carbon segregated at the Ru(0001)∥O-terminated α-quartz SiO<sub>2</sub>(0001) coincidence interface, area per solute 0.82 nm², supercell with 13:4 surface cells, rotation angle 13.9°, in-plane strains in SiO<sub>2</sub> of -0.9% and -0.9%; r²SCAN (remark: not checked against measurements; an idealized interface, with no sites tried inside the SiO2); segregation energy from an interstitial site in bulk Ru (negative if bound) (most stable site): -1.44 eV